First-principles data

formula	symmetry	theory	average DOS within approximately ±0.2 eV of the Fermi level [states/eV per atom]
ordered Mg0.5Cd0.5SnO2	Cmmm	vdW-DF-cx	0.184